Computed values

| Compound | Space group | Case | Theory | Remark | Result |
|---|---|---|---|---|---|
| P–S pair (neutral atoms, isolated) | - | lowest electronic state found, classical scattering by the repulsive part of the potential, by centre-of-mass energy | scalar-relativistic Hartree-Fock | not checked against measurements | elastic momentum-transfer cross section Q_m at 100 eV 3.18 Å²; elastic momentum-transfer cross section Q_m at 300 eV 1.70 Å²; elastic momentum-transfer cross section Q_m at 1000 eV 0.753 Å²; elastic momentum-transfer cross section Q_m at 3000 eV 0.313 Å² |
| a-Si3N4 with an areal density of 4.3 per nm² for NH2 and 4.3 per nm² for NH | - | ethanethiol adsorbed, 1.16 nm² cell | optB88-vdW//r²SCAN+rVV10 | not checked against measurements; one patch of a glass that a learned potential made; the slab has a lower form | adsorption energy for molecular (undissociated) adsorption, negative if favorable -0.74 eV |
| amorphous In-Ga-Zn oxide (In:Ga:Zn = 1:4:1) | - | O atom (neighbours Ga at 1.91 Å (which has 4 O), Ga at 2.16 Å (5 O), In at 2.21 Å (5 O), In at 2.23 Å (6 O); 3.27 Å from the defect) at an O vacancy (charge +1; the missing O was bonded to 1 In, 2 Ga and 1 Zn; nearest metals In at 2.1 Å, Ga at 2.4 Å, Zn at 2.6 Å, Ga at 2.8 Å and Zn at 3.2 Å) | DFT-r2SCAN | not checked against measurements; a learned potential made the glass; this form is never the stable one in HSE06 | isotropic hyperfine interaction constant of the ¹⁷O nucleus -93.0 MHz; principal ¹⁷O hyperfine coupling constant of smallest magnitude -73.0 MHz; oxygen-17 principal hyperfine parameter A of intermediate magnitude -74.0 MHz; largest-magnitude principal value of the ¹⁷O hyperfine tensor -132 MHz |
| Ni5Al3 | Cmmm, #65 | nickel antisite on the aluminum site (NiAl), site of multiplicity 2 and symmetry mmm, with the a axis shorter than b | RPBE + dilute-defect thermodynamics with r²SCAN vibrations | not checked against measurements | log10 of the equilibrium defect concentration per lattice site at 400 °C in the stoichiometric crystal -3.8; log10 of the equilibrium defect concentration per lattice site at 400 °C with 0.2 at.% excess Al -4.9; log10 of the equilibrium defect concentration per lattice site at 400 °C with 0.2 at.% excess Ni -2.7 |
| ligand redistribution HfF4(g) + SiH2Cl2(g) → HfHF3(g) + SiHCl2F(g) | - | - | transition-state theory with Eckart tunneling on PW6B95-D3(BJ)//ωB97X-D3(BJ) | not checked against measurements | base-10 logarithm of the limiting high-pressure rate constant k_∞ in cm³ molecule⁻¹ s⁻¹ at 100 °C -23.5; base-10 logarithm of the limiting high-pressure rate constant k_∞ in cm³ molecule⁻¹ s⁻¹ at 200 °C -21.7; base-10 logarithm of the limiting high-pressure rate constant k_∞ in cm³ molecule⁻¹ s⁻¹ at 300 °C -20.5; base-10 logarithm of the limiting high-pressure rate constant k_∞ in cm³ molecule⁻¹ s⁻¹ at 400 °C -19.6 |
| clean monoclinic ZrO2(-111) surface | - | N atom (in C9H24HfN3; bonded to 2 C and Hf, and to Zr of the surface; one of 2 alike) of the adsorbed product of the step Hf(NEtMe)4 → Hf(NEtMe)3* + NEtMe*, coverage 0.75 per nm² | r²SCAN+rVV10 | the product may have lower forms | d(N–C) 1.47 Å; d(N–Hf) 2.21 Å; adsorbate–substrate bond distance d(N–Zr) 2.38 Å; height above the topmost non-hydrogen atom of the adsorbate-free surface 1.3 Å |
| gas-phase dissociative ionization e⁻ + Mo(OMe) → Mo + OCH3⁺ (rearranged) + 2 e⁻ | - | - | r²SCAN-D4//ωB97X-D3(BJ) | not checked against measurements | E_th (thermochemical, 0 K) 10.36 eV |
| CCHCO(ads) on Ni(111) | - | - | optB88-vdW//rev-vdW-DF2 | the same calculation in rev-vdW-DF2 missed its lab check | energy of formation from CH4(g), H2O(g) and H2(g) 4.24 eV |
| CH3CH(CH3)NCHCH3 adsorbed on Ni/Si-terminated NiSi(111) | - | - | rev-vdW-DF2 | this method missed its lab check on binding energies | adsorption free energy in the harmonic approximation at 200 °C and 10 Pa -0.67 eV; adsorption free energy in the harmonic approximation at 300 °C and 10 Pa -0.37 eV; adsorption free energy in the harmonic approximation at 400 °C and 10 Pa -0.06 eV |
| clean Ru(0001) | - | reaction [C3H7O]* + Ru(EtCp)2 → EtCp* + [C3H7O]Ru(EtCp) (Ru(EtCp)2 = bis(ethylcyclopentadienyl)ruthenium) at a full inhibitor layer of isopropanol (bound by iPrOH → C3H7O* + ½ H2; 3.8 per nm²), 1.57 nm² cell | r²SCAN+rVV10 | not checked against measurements; the separated products may be too high | E(separated products) − E(separated reactants) 1.88 eV |
| TaF5 bound to hydroxylated monoclinic HfO2(-111), areal OH densities: terminal 2.3/nm², bridging 2.3/nm² | - | coverage 0.76 per nm², intact | r²SCAN+rVV10 | partly dissociated, with a bond stretched by over 18%; distant slab atoms move, so it may depend on the cell's size; a bond of the surface opens | distortion energy of the surface on adsorption 3.00 eV; deformation energy of the adsorbate 4.13 eV; interaction energy between the distorted adsorbate and distorted surface -10.79 eV; adsorption energy contribution from nonlocal vdW correlation -0.51 eV; ΔZPVE upon adsorption 0.05 eV; highest adsorbate harmonic frequency 680 1/cm |
| ZnI* + * → Zn* + I* on Mo(110), with * a surface site | - | - | harmonic transition-state theory on optB88-vdW//rev-vdW-DF2 | the same calculation in rev-vdW-DF2 missed its lab check on barriers; the path may rise further; the barrier may be far too high, as the path may not begin at the reactant's lowest pose; the path may not begin at the reactant's pose; only an estimate, as no saddle converged | base-10 logarithm of the per-site reverse rate constant in s⁻¹ at 300 °C and unit coverages 2.4 |
| the reactant complex of the gas-phase reaction MoH2Cp2 + Si(OH)2(OSiH3)2 → MoH(OSi(OH)(OSiH3)2)Cp2 + H2 | - | singlet; second reactant: a molecular model of a geminal silanol; surface modeled: silica | ωB97M-V//ωB97X-D3(BJ) | not checked against measurements | ΔH_298 with respect to the isolated reactants -47.9 kJ/mol |
| fcc Cu(111) / about 10 Å of melt-quenched Ta / fcc Cu(111) junction | - | the lowest in energy of 3 small samples, listed from the bottom up, close-packed rows parallel, the two leads aligned | RPBE | the same calculation in r2SCAN missed its lab check; a learned potential made the glass; the film is partly ordered | W_sep (rigid) at the weakest rigid cut 2.07 J m-2; relaxed separation work at the cut weakest under rigid separation 1.85 J m-2; rigid work of separation (between the lower Cu and the Ta) 3.03 J/m²; rigid work of separation (between the Ta and the upper Cu) 3.15 J/m² |
| subsurface interstitial H under the Ir(100) surface | - | 1.7 H atoms/nm², most stable site up to 2.15 Å deep | rev-vdW-DF2 | the real surface reconstructs, unlike this one | vibrational wavenumber of H in the frozen host (lowest of its three modes) 505 1/cm; H local vibrational mode (LVM) frequency, middle of three, host frozen 510 1/cm; H vibrational frequency (highest of three modes, frozen lattice) 936 1/cm |
| vacancy of S beside a vacancy of S in the same plane in free-standing monolayer MoSSe (Janus 2H) | - | - | r²SCAN+rVV10 | the same atoms are lower as another defect; such values missed their lab check | (+/0) CTL above the VBM -0.07 eV; (+/0) CTL below the CBM 1.74 eV; (+1/0) charge transition level relative to the vacuum level -5.95 eV; (0/-) CTL above the VBM 1.42 eV; (0/-) CTL below the CBM 0.25 eV; (0/-1) charge transition level relative to the vacuum level -4.46 eV |